DFT results

Q: What does HSE06 hybrid DFT give for interstitial Li paired with Hf-site Ti in baddeleyite-type HfO2 (overall spin moment 1 μB when the defect charge is 0, 2 μB when it is -1) (remark: such energies were too low in their lab check)?
A: The optical ionization energy (vertical) for electron detrapping from charge -1 is 1.75 eV.